First-principles data

- c-BN, oxygen on the nitrogen site next to silicon on the boron site (ON–SiB), lowest formation energy configuration for each q: HSE (remark: the pair may not be bound; not checked against measurements) lowest of the three principal elastic dipole components, charge +2, Fermi level pinned to the VBM (positive = lattice dilation) 16.6 eV, middle eigenvalue of the elastic dipole tensor, charge state +2, E_F at the valence band maximum (positive for lattice expansion) 20.8 eV, most positive principal value of the elastic dipole tensor for charge state +2, Fermi level pinned at the VBM (positive for an expansive defect) 20.8 eV
- cubic diamond (C), beryllium at a substitutional site next to magnesium at a substitutional site (BeC–MgC), lowest formation energy configuration for each q: r²SCAN lowest of the three principal elastic dipole components, charge -2, Fermi level pinned to the VBM (positive = lattice dilation) 16.5 eV, middle eigenvalue of the elastic dipole tensor, charge state -2, E_F at the valence band maximum (positive for lattice expansion) 39.9 eV, most positive principal value of the elastic dipole tensor for charge state -2, Fermi level pinned at the VBM (positive for an expansive defect) 39.9 eV
- 4H-CSi (space group P63mc), gallium on the silicon site next to gallium on the silicon site (GaSi–GaSi), lowest formation energy configuration for each q: r²SCAN (remark: not checked against measurements) lowest of the three principal elastic dipole components, charge -1, Fermi level pinned to the VBM (positive = lattice dilation) 3.7 eV, middle eigenvalue of the elastic dipole tensor, charge state -1, E_F at the valence band maximum (positive for lattice expansion) 14.1 eV, most positive principal value of the elastic dipole tensor for charge state -1, Fermi level pinned at the VBM (positive for an expansive defect) 18.2 eV
- 3C-GaP, carbon interstitial defect (C_i), ground-state configuration along the migration path: GGA-PBEsol (remark: not checked against measurements) lowest of the three principal elastic dipole components, charge +2, Fermi level pinned to the VBM (positive = lattice dilation) -0.4 eV, middle eigenvalue of the elastic dipole tensor, charge state +2, E_F at the valence band maximum (positive for lattice expansion) 6.4 eV, most positive principal value of the elastic dipole tensor for charge state +2, Fermi level pinned at the VBM (positive for an expansive defect) 16.9 eV